Calculated properties

compound & case & functional & minimum Au–S interatomic distance in charge state +2 [angstrom] & Au displacement from the ideal lattice site, charge state +2 [angstrom] & minimum Au–S interatomic distance in charge state 0 [angstrom] & Au displacement from the ideal lattice site, charge state 0 [angstrom] & minimum Au–S interatomic distance in charge state -1 [angstrom] & Au displacement from the ideal lattice site, charge state -1 [angstrom] \\
\hline
zinc-blende cadmium monosulfide & point defect Au_Cd & hybrid DFT (HSE06) & 2.32 & 1.16 & 2.36 & 0.62 & 2.32 & 1.00 \\